Formula, Symmetry, Case, Theory, Wavenumber of the lowest-lying optical phonon at the Brillouin zone centre (negative if imaginary) [cm^-1]
Cd2SbBr, "P3m1, no. 156", -, PBEsol, 19.52
Si2GeSn, "P-4m2, no. 115", "(110) biaxial strain, ε = +1%", r2SCAN, 86.55
CsCuO2, "Cmcm, no. 63", "(001) biaxial strain, ε = -1.5%", PBEsol, 51.32
fluorite-type nickel disilicide, -, +1.8% shear deformation between [001] and [110], GFN1-xTB (tight binding), 174.1
titanium orthosilicate (TiSiO4), "Cmmm, no. 65", -, SevenNet-l3i5 (machine-learned potential), 143.8
HfGeSi, "C2/c, no. 15", -, PET-OMat-S (machine-learned potential), 102.4
Ga3AlAs4, Amm2, +6.75% shear strain between [100] and [010], GFN1-xTB (tight binding), 39.96
SnPb3Se2Te2, C2/m, -, MACE-MPA-0 (machine-learned potential), -27.84